DFT results

We ran r2SCAN on Be2MgS4Zn in P-42m, No. 111 (-1% biaxial strain parallel to (001)) and found that its frequency of the lowest Γ-point optical mode (negative values denote imaginary frequencies) is 121.2 cm-1.
We ran PBEsol on InNiPt2 in P4/mmm, No. 123 and found that its frequency of the lowest Γ-point optical mode (negative values denote imaginary frequencies) is 95.38 cm-1.
When Bi4Te4I3Cl in Cm is calculated with PET-OMat-S+D3(BJ) (machine-learned potential), the frequency of the lowest Γ-point optical mode (negative values denote imaginary frequencies) is 17.79 cm-1.
When Ir2Mg4Sc3Y in Amm2, No. 38 (-2.25% biaxial strain parallel to (010)) is calculated with PBEsol, the frequency of the lowest Γ-point optical mode (negative values denote imaginary frequencies) is 85.92 cm-1.
We ran r2SCAN on cubic CdO2 and found that its frequency of the lowest Γ-point optical mode (negative values denote imaginary frequencies) is 81.16 cm-1.
We ran r2SCAN on Be3S2Se2Zn in R3m, No. 160 (-3% biaxial strain parallel to (0001)) and found that its frequency of the lowest Γ-point optical mode (negative values denote imaginary frequencies) is 60.83 cm-1, its average electronic part of the relative permittivity is 5.546, its directionally averaged long-wavelength refractive index is 2.355 and its ne − no is 0.052.
When Rh4GaAlSn2 in Pmmm (on the lattice of Co4GaAlSn2) is calculated with r2SCAN, the frequency of the lowest Γ-point optical mode (negative values denote imaginary frequencies) is 39.43 cm-1.
We ran PET-OMat-S (machine-learned potential) on Li2S2Sr in P-3m1, No. 164 and found that its frequency of the lowest Γ-point optical mode (negative values denote imaginary frequencies) is 147.1 cm-1, its lattice thermal conductivity at 300 K, averaged over x, y and z is 4.876 W/m-K, its κ_lat ⊥ c at 300 K is 4.944 W/m-K, its c-axis phonon thermal conductivity κph at T = 300 K is 4.740 W/m-K and its isotropic average of the lattice thermal conductivity tensor at 300 K in the absence of isotopic disorder is 4.916 W/m-K.
When Ba2BrN2 in C2/c, No. 15 (-2.4% axial strain along [100] at fixed cross-section) is calculated with PET-MAD-S 1.6 (machine-learned potential), the frequency of the lowest Γ-point optical mode (negative values denote imaginary frequencies) is 68.25 cm-1.
When Bi4Pd3PtY4 in P-43m, No. 215 is calculated with HSE06, the frequency of the lowest Γ-point optical mode (negative values denote imaginary frequencies) is 77.92 cm-1.
When B3Ca5FO9 in Cm, No. 8 is calculated with PBEsol, the frequency of the lowest Γ-point optical mode (negative values denote imaginary frequencies) is 37.50 cm-1, the average electronic part of the relative permittivity is 2.988 and the directionally averaged long-wavelength refractive index is 1.728.
When Al6NbTa in P4/mmm, No. 123 (lattice parameters set to TaNbW6 values) is calculated with HISS, the frequency of the lowest Γ-point optical mode (negative values denote imaginary frequencies) is -188.6 cm-1.
We ran MACE-MPA-0 (machine-learned potential) on AgSi in Immm, No. 71 and found that its frequency of the lowest Γ-point optical mode (negative values denote imaginary frequencies) is 44.68 cm-1.
When AgNiTe in F-43m, No. 216 is calculated with PBEsol, the frequency of the lowest Γ-point optical mode (negative values denote imaginary frequencies) is 118.7 cm-1, the electron-phonon interaction constant lambda is 0.356 and the electron mean free path λ (300 K) is 7.149 nm.
When FeIr4 in R-3m, No. 166 is calculated with PBEsol, the frequency of the lowest Γ-point optical mode (negative values denote imaginary frequencies) is 69.47 cm-1.
We ran PET-MAD-S 1.6 (machine-learned potential) on V5Au in Cmmm and found that its frequency of the lowest Γ-point optical mode (negative values denote imaginary frequencies) is 112.8 cm-1.
When PtSSe in C2/m, No. 12 (+2.4% biaxial strain parallel to (100)) is calculated with r2SCAN+D3(BJ), the frequency of the lowest Γ-point optical mode (negative values denote imaginary frequencies) is 99.06 cm-1.
When Ag2Cu2SbSn in P4mm, No. 99 is calculated with r2SCAN, the frequency of the lowest Γ-point optical mode (negative values denote imaginary frequencies) is 58.53 cm-1.
We ran MACE-MPA-0 (machine-learned potential) on MnPdNi10 in C2/m and found that its frequency of the lowest Γ-point optical mode (negative values denote imaginary frequencies) is 109.0 cm-1.
When P3Y2Zr in I4/mmm, No. 139 (+1% biaxial strain in (001), no Poisson relaxation) is calculated with r2SCAN, the frequency of the lowest Γ-point optical mode (negative values denote imaginary frequencies) is 105.8 cm-1.
We ran PET-OMAD-S (machine-learned potential) on AlAsGa2Te3 in Cm, No. 8 and found that its frequency of the lowest Γ-point optical mode (negative values denote imaginary frequencies) is 34.14 cm-1.
When Cd2Mg5S7 in R3m is calculated with MACE-MPA-0+D3(BJ) (machine-learned potential), the frequency of the lowest Γ-point optical mode (negative values denote imaginary frequencies) is 24.72 cm-1.
We ran PBEsol on Hf2MnRh in P4/mmm, No. 123 (uniaxial [110] strain of +1.6%) and found that its frequency of the lowest Γ-point optical mode (negative values denote imaginary frequencies) is 78.62 cm-1.
When AlCaPt in P-62m, No. 189 is calculated with HSE06, the frequency of the lowest Γ-point optical mode (negative values denote imaginary frequencies) is 72.68 cm-1.
We ran PET-OMat-S (machine-learned potential) on Mg4Rh3Ir in R-3m and found that its frequency of the lowest Γ-point optical mode (negative values denote imaginary frequencies) is 81.85 cm-1.
We ran PET-MAD-S 1.6 (machine-learned potential) on C3Si3Sn2 in Pm, No. 6 (+1% biaxial strain parallel to (100)) and found that its frequency of the lowest Γ-point optical mode (negative values denote imaginary frequencies) is 66.25 cm-1.
When CuRh2Ta in P4/mmm, No. 123 is calculated with PBEsol, the frequency of the lowest Γ-point optical mode (negative values denote imaginary frequencies) is 126.9 cm-1, the basal-plane resistivity due to electron-phonon scattering at 300 K is 8.829 μΩ·cm, the c-axis ρe-ph at 300 K is 9.230 μΩ·cm, the electron-phonon interaction constant lambda is 0.094 and the electron mean free path λ (300 K) is 36.91 nm.
We ran MACE-MPA-0 (machine-learned potential) on NRuZr in P4/nmm, No. 129 and found that its frequency of the lowest Γ-point optical mode (negative values denote imaginary frequencies) is 91.97 cm-1.
When IMgO6Tl in P312, No. 149 is calculated with MACE-MPA-0 (machine-learned potential), the frequency of the lowest Γ-point optical mode (negative values denote imaginary frequencies) is 100.3 cm-1.
When Bi2Cd2Sr in C2/m, No. 12 (lattice parameters set to SrZn2Bi2 values) is calculated with PBEsol, the frequency of the lowest Γ-point optical mode (negative values denote imaginary frequencies) is 40.09 cm-1.
We ran r2SCAN on CuPtVW in Pmmm, No. 47 and found that its frequency of the lowest Γ-point optical mode (negative values denote imaginary frequencies) is 117.1 cm-1, its electron-phonon interaction constant lambda is 1.308 and its electron mean free path λ (300 K) is 2.446 nm.
When antiperovskite Ba3OSn is calculated with PET-OMat-S (machine-learned potential), the frequency of the lowest Γ-point optical mode (negative values denote imaginary frequencies) is 43.65 cm-1.